When diffusion of the pair of substitutional Ti and a vacancy on Al sites along the Σ3 (112)[1-10] symmetric tilt grain boundary in L12 Al3Sc is calculated with r2SCAN meta-GGA (remark: not checked against measurements; not relaxed in its magnetic state), the segregation energy of the defect from the Al3Sc lattice interior (negative = trapped at the boundary) is -1.46 eV.

When diffusion of the interstitial N along the coincidence interface of Al3Sc(111) with O-terminated α-quartz SiO2(0001) (matched at 3:4 surface cells, rotated by 30°, SiO2 strained by 1.7% and 1.7%) is calculated with r2SCAN meta-GGA (remark: this method missed its lab check; an idealized interface; a lower structure may exist), the segregation energy of the defect from the Al3Sc lattice interior (negative = trapped at the boundary) is -1.86 eV.

When diffusion of the interstitial B along the coincidence interface of Al3Sc(111) with Ti-terminated TiN(111) (1:4 supercell match, relative rotation 0°, with the strain (-3.4% and -3.4%) applied to TiN) is calculated with RPBE (remark: the same calculation in r2SCAN missed its lab check; an idealized interface), the segregation energy of the defect from the Al3Sc lattice interior (negative = trapped at the boundary) is -0.41 eV.